Computed values

Compound, Symmetry, Theory, Bulk modulus B [GPa]
Pd-Al-Sn compound Pd2Al3Sn, Pn-3m, PET-OMat-S (machine-learned potential), 103
Er-Cu-Zn compound ErCu4Zn, F-43m, PET-OMat-S (machine-learned potential), 102
Nb3WSn2, Amm2, HSE06 hybrid DFT, 183
antiperovskite Ti3InC, Pm-3m, r2SCAN meta-GGA, 156